Computed values

We ran PBE on Hg$_2$As$_3$I (space group C2/c, no. 15) and found that its ΔE$_f$ is -0.11 eV/atom. We ran r2SCAN+rVV10 on Li$_4$GeSiS$_6$ (space group Cm, no. 8) (remark: doubtful: it includes the strain energy of another functional's geometry) and found that its ΔE$_f$ is -1.16 eV/atom.